gaseous YCl2(OiPr)⁻, doublet, anion of: dichloro(isopropoxo)yttrium / ωB97X-D3(BJ) / Y–Cl distance (center to ligand): 2.530 angstrom / distance between the yttrium and oxygen atoms: 2.025 angstrom / Cl–Y–Cl angle: 113 degrees / Cl–Y–O angle: 110 degrees
gaseous YCl2(NMe2) / PBE0-D3(BJ) / r(Y-Cl) between the central atom and the ligand: 2.469 angstrom / r(Y-N) between the central atom and the ligand: 2.090 angstrom / central Y atomic charge from intrinsic atomic orbitals: 1.29 e / Bader partial charge on the Y centre: 2.11 e
gaseous YCl2(SH) / PBE0-D3(BJ) / r(Y-Cl) between the central atom and the ligand: 2.436 angstrom / r(Y-S) between the central atom and the ligand: 2.533 angstrom / central Y atomic charge from intrinsic atomic orbitals: 1.26 e / Bader partial charge on the Y centre: 2.11 e
gaseous YCl2(NH2) / PBE0-D3(BJ) / r(Y-Cl) between the central atom and the ligand: 2.461 angstrom / r(Y-N) between the central atom and the ligand: 2.097 angstrom / central Y atomic charge from intrinsic atomic orbitals: 1.33 e / Bader partial charge on the Y centre: 2.15 e
gaseous YCl2Br / PBE0-D3(BJ) / r(Y-Cl) between the central atom and the ligand: 2.428 angstrom / r(Y-Br) between the central atom and the ligand: 2.586 angstrom / central Y atomic charge from intrinsic atomic orbitals: 1.27 e / Bader partial charge on the Y centre: 2.13 e
gaseous YCl3(CO), name: carbonyltrichloroyttrium / ωB97X-D3(BJ) / Y–Cl distance (center to ligand): 2.444 angstrom / distance between the yttrium and carbon atoms: 2.623 angstrom / minimum C-Y-Cl angle: 91 degrees / widest C–Y–Cl angle: 92 degrees / Cl–Y–Cl angle: 120 degrees